When a neutral missing Zn atom in tetragonal Zn2SiO4 [I-42d] is calculated with r2SCAN, the vacancy-induced change in total magnetic moment is 2 μ_B.
When a neutral missing Pb atom in cubic Pb2Rb2O3 [I213] is calculated with r2SCAN (remark: unsure), the vacancy-induced change in total magnetic moment is 0.00 μ_B.
When a neutral missing N atom in orthorhombic Ta2CaN4 [Cmcm] is calculated with r2SCAN, the vacancy-induced change in total magnetic moment is 0.00 μ_B.
When a neutral C vacancy in Nb2AlC MAX phase [P63/mmc] is calculated with r2SCAN, the vacancy-induced change in total magnetic moment is 0.00 μ_B.
We ran r2SCAN+U on a neutral Ni vacancy in BiNiO(AsO4) [P21/c] and found that its vacancy-induced change in total magnetic moment is 2 μ_B.
We ran r2SCAN+U on a neutral missing vanadium atom in monoclinic V3Si2O8 [Pc] and found that its vacancy-induced change in total magnetic moment is 3 μ_B.
We ran r2SCAN on a neutral Mg vacancy in Mg6HfS8 [Fm-3m] and found that its vacancy-induced change in total magnetic moment is 0.00 μ_B.
When a neutral missing In atom in monoclinic InAgRb [P21/m] is calculated with r2SCAN, the vacancy-induced change in total magnetic moment is 0.00 μ_B.